First-principles data

r2SCAN meta-GGA run on monoclinic HfO4Zr [Pc, No. 7], vacancy–Al complex (v_O–Al_Zr), ferroelectric orthorhombic phase with alternating (001) planes of Hf and Zr, q = -1, at the O site neighboring 2 Hf at 2.12–2.24 Å and 2 Zr at 2.15–2.26 Å (remark: the vacancy's electrons may be shared out unevenly) finished: Q_O (Bader, single atom at r = 3.7 Å from the defect centre) = -1.34 e, Q_Hf (Bader, single atom at r = 4.3 Å from the defect centre) = 2.65 e
r2SCAN meta-GGA run on w-AlN, O–Ge complex (O_N–Ge_Al), charge 0, atom: O with 3 Al at 1.79 to 1.81 Å, part of the defect finished: ground-state partial charge on oxygen from Bader analysis = -1.73 e
r²SCAN on r²SCAN+rVV10 geometries run on amorphous HfO2 with 6.7 OH per nm², O atom (in Cl4MoO; bonded to Mo) of reacted MoOCl4 (split into Cl3MoO (on O) and Cl (on Hf)), coverage 0.84 per nm² (remark: one small patch, and a learned potential made the glass; other products may be lower) finished: Bader effective charge of oxygen in the ground state = -0.71 e
r2SCAN meta-GGA run on beta-Ga2O3, N interstitial defect, net charge -1, at the O lattice position having 3 Ga atoms 1.84 to 1.94 Å away finished: Q_O (Bader, single atom at r = 2.9 Å from the defect centre) = -1.31 e, Q_Ga (Bader, single atom at r = 3.1 Å from the defect centre) = 1.99 e, Q_O (Bader, single atom at r = 3.2 Å from the defect centre) = -1.31 e, ⟨q_Bader⟩ over 2 O atoms at 3.5 Å from the defect centre = -1.30 e
r2SCAN meta-GGA run on periclase (MgO), Zr at the Mg position, q = +2 finished: ⟨q_Bader⟩ over 6 O atoms at 2.1 Å from the defect centre = -1.56 e, ⟨q_Bader⟩ over 9 Mg atoms at 3.1 Å from the defect centre = 1.67 e
r²SCAN on r²SCAN+rVV10 geometries run on bare, unpassivated (110) NiAl, O atom (bonded to C, and to Al of the surface) of intact adsorbed acetic acid, adsorption density 1.08 nm⁻² (remark: at best metastable, as a reacted form is lower) finished: Bader effective charge of oxygen in the ground state = -1.36 e, Bader charge on O in the core-hole state, including the charge of the hole = -0.82 e, core-hole-induced increase in the adsorbate's Bader electron count (overestimates CT) = 0.61
r²SCAN on r²SCAN+rVV10 geometries run on amorphous SiO2 surface at a coverage of 4.1 OH per nm², surface O atom (bonded to Si, and to Zr of the adsorbate; 0.4 Å below the adsorbate-free surface's top heavy atom) beside reacted Zr(NEtMe)4 (turned into C12H34N4Zr (with H2 from the slab, on O)), adsorption density 0.69 nm⁻² (remark: one small patch, and a learned potential made the glass; the surface is metastable, as it has a lower form; other products may be lower) finished: Bader effective charge of oxygen in the ground state = -1.48 e, Bader charge on O in the core-hole state, including the charge of the hole = -0.85 e
r2SCAN meta-GGA run on wurtzite OZn, Y at the Zn position, charge +1, atom: O with 3 Zn at 2.00 Å and 1 Y at 2.15 Å, 2.2 Å from the defect finished: ground-state partial charge on oxygen from Bader analysis = -1.32 e, change in O Bader charge relative to the perfect crystal = -0.05 e
r²SCAN on r²SCAN+rVV10 geometries run on Ru(0001) with a quarter monolayer of atomic oxygen adsorbed at hcp hollows in a (2×2) arrangement, surface O atom (bonded to 3 Ru, and to Zr of the adsorbate; 0.1 Å above the adsorbate-free surface's top heavy atom) beside intact adsorbed Zr(NMe2)4, adsorption density 0.99 nm⁻² finished: Bader effective charge of oxygen in the ground state = -1.03 e, Bader charge on O in the core-hole state, including the charge of the hole = -0.73 e
r²SCAN on r²SCAN+rVV10 geometries run on 0.5 ML O(3-fold hollow)/Mo(110)-(2×1), O atom (in Cl3MoO; bonded to Mo) of reacted MoOCl4 (split into Cl3MoO (on Mo and O) and Cl (on Mo)), adsorption density 0.89 nm⁻² (remark: other products may be lower) finished: Bader effective charge of oxygen in the ground state = -0.71 e, Bader charge on O in the core-hole state, including the charge of the hole = -0.53 e, core-hole-induced increase in the adsorbate's Bader electron count (overestimates CT) = 0.91
r2SCAN meta-GGA run on Cu2O [Pn-3m], vacancy of O next to interstitial H, charge -1, atom: O with 4 Cu at 1.82 to 1.89 Å, 2.5 Å from the defect finished: ground-state partial charge on oxygen from Bader analysis = -1.10 e, change in O Bader charge relative to the perfect crystal = 0.00 e
r²SCAN on r²SCAN+rVV10 geometries run on amorphous Al2O3 surface at a coverage of 7.2 OH per nm², surface O atom (bonded to H and 2 Al; donating an H bond to O; 2.5 Å below the adsorbate-free surface's top heavy atom) beside intact adsorbed SiHCl3, adsorption density 0.90 nm⁻² (remark: one small patch, and a learned potential made the glass; the surface is metastable, as it has a lower form; at best metastable, as a reacted form is lower; a bond of the surface opens) finished: Bader effective charge of oxygen in the ground state = -1.56 e, Bader charge on O in the core-hole state, including the charge of the hole = -0.92 e
r2SCAN meta-GGA run on sinoite (N2OSi2), P at the Si position, charge +1, atom: O with 1 P at 1.56 Å and 1 Si at 1.69 Å, 1.6 Å from the defect finished: ground-state partial charge on oxygen from Bader analysis = -1.60 e, change in O Bader charge relative to the perfect crystal = 0.04 e
r²SCAN on r²SCAN+rVV10 geometries run on (100)-oriented Si0.5Ge0.5 in the 2×1 dimer reconstruction with one chemisorbed H at every dimer atom, O atom (in C5H13AlO; bonded to C and Al, and to Si of the surface) of reacted AlMe2(OiPr) (inserted into a surface Ge-Si bond), adsorption density 0.82 nm⁻² (remark: one random arrangement of the alloy; other products may be lower) finished: Bader effective charge of oxygen in the ground state = -1.46 e, Bader charge on O in the core-hole state, including the charge of the hole = -0.88 e, core-hole-induced increase in the adsorbate's Bader electron count (overestimates CT) = 0.22
r2SCAN meta-GGA run on monoclinic O2Zr, N interstitial defect, q = +3 finished: ⟨q_Bader⟩ over 2 O atoms at 1.3 Å from the defect centre = -0.74 e, Q_O (Bader, single atom at r = 2.4 Å from the defect centre) = -1.32 e, Q_Zr (Bader, single atom at r = 2.5 Å from the defect centre) = 2.67 e, ⟨q_Bader⟩ over 2 O atoms at 2.5 Å from the defect centre = -1.28 e, Q_Zr (Bader, single atom at r = 2.7 Å from the defect centre) = 2.60 e, Q_O (Bader, single atom at r = 2.7 Å from the defect centre) = -1.36 e
r2SCAN meta-GGA run on monoclinic GaInO4Zn [P2/m, No. 10], Zn–Al complex (Zn_Ga–Al_Ga), -1 charge state, Ga and Zn arranged in ordered rows finished: Q_O (Bader, single atom at r = 1.2 Å from the defect centre) = -1.38 e, Q_O (Bader, single atom at r = 1.4 Å from the defect centre) = -1.45 e, Q_Zn (Bader, single atom at r = 1.5 Å from the defect centre) = 1.32 e, q_Bader(O) at 2.7 Å from the defect centre (mean of 2 atoms, lower-valued of 2 distinct sets there) = -1.43 e, 2-atom average QTAIM charge for the higher-valued of 2 kinds of O site 2.7 Å from the defect centre = -1.30 e, ⟨q_Bader⟩ over 4 Zn atoms at 2.8 Å from the defect centre = 1.33 e